{"compound": "amorphous SiO2 terminated with free OH groups at 1.4 per nm²", "system": "etch step (*O)3Si(OH) + HCl(g) → (*O)2SiCl(OH) + *OH (HCl breaking the Si-O back bond), Si site with initial Si-O bond lengths of 1.62, 1.63, 1.65 and 1.66 Å, cleavage of the 1.66 Å bond, 1.45 nm² surface cell", "method": "r2SCAN+rVV10", "remark": "one patch of a glass that a learned potential made; one site of one small amorphous model; the surface is metastable, as it has a lower form", "ZPE correction to E_a (adsorbed state → TS) [eV]": 0.01, "zero-point correction to the barrier measured from the separated reactants [eV]": 0.07, "ZPE correction to the reactant adsorption energy [eV]": 0.06, "ZPE(product) − ZPE(separated reactants) [eV]": 0.15}